Relaxed structures from a DFT study of the gas-phase abstraction Co(tmeda)Cl2 + OH → Co(CH3N(CH2)CH2CH2N(CH3)CH3)Cl2 + H2O; tmeda: tetramethylethylenediamine

They can include metastable forms and fragments. Learned potentials proposed many of the starting structures.

The products' complex (6 C, 2 Cl, 1 Co, 17 H, 2 N and 1 O atoms, triplet), relaxed in ωB97X-D3(BJ):
29
pbc="F F F"
Co -0.262 0.794 0.843
C 2.342 -0.743 0.211
H 2.906 -1.682 0.058
H 2.433 -0.133 -0.697
H 2.783 -0.176 1.041
N 0.935 -1.018 0.525
C 0.87 -1.847 1.74
H 1.332 -1.29 2.567
H 1.41 -2.802 1.595
H -0.178 -2.041 1.995
C 0.22 -1.65 -0.589
H 0.772 -2.521 -0.993
H -0.746 -1.998 -0.199
C -0.031 -0.639 -1.704
H -0.7 -1.076 -2.458
H 0.902 -0.364 -2.216
N -0.658 0.592 -1.182
C 0.142 1.677 -0.875
H 1.198 1.611 -1.143
H -0.332 2.659 -0.903
H -1.029 2.966 1.904
C -2.068 0.802 -1.53
H -2.436 1.686 -0.998
H -2.652 -0.065 -1.198
H -2.166 0.945 -2.619
Cl 1.131 1.833 2.254
Cl -2.15 -0.297 1.605
O -1.698 2.705 1.249
H -2.268 2.072 1.719
